First-principles data

crystal; symmetry; theory; result
Ti4Si2N3; P63/mmc; DFT (r2SCAN); net spin moment 0.00 μ_B/atom
rhodium tin fluoride RhSnF7; C2221; DFT (r2SCAN); volume per atom 12.5 Å^3/atom